Al5As3Sb2 (space group R3m), (11-20) surface, 8.3 Å film by HSE06 => E_vac − E_VBM 5.53 eV
monoclinic CsInBr2 (space group No. 15), (001)-oriented surface, film thickness 6.7 Å by HSE06 => E_vac − E_VBM 4.73 eV
trigonal RbSnInCl6 (space group No. 149), (11-20)-oriented surface, film thickness 3.5 Å by PBEsol => E_vac − E_VBM 6.59 eV
arsenic triselenide, isolated sheet by r²SCAN+D3(BJ)-ATM => E_vac − E_VBM 5.46 eV